compound, symmetry, system, method, remark, result
β-Si3N4, P63/m, "Cd on Si's site, net spin 2 μB at charge 0 and 1 μB at charge -1", r2SCAN meta-GGA, the spin is unsure, mass-weighted lattice relaxation ΔQ between the 0 and -1 charge states 0.63 amu^½ Å; maximum ionic displacement between the 0 and -1 charge states 0.06 Å
isolated slab of 8 cation layers cleaved from bulk rutile TiO2 (P42/mnm) along the (110) plane, -, adsorbate-free, r2SCAN+rVV10, not checked against measurements, "mean bond length in cation plane 1 from each surface, averaged over both sides 1.916 Å; mean bond length in cation plane 2 from each surface, averaged over both sides 1.942 Å; mean bond length in cation plane 3 from each surface, averaged over both sides 1.948 Å; mean bond length in cation plane 4 from each surface, averaged over both sides 1.950 Å"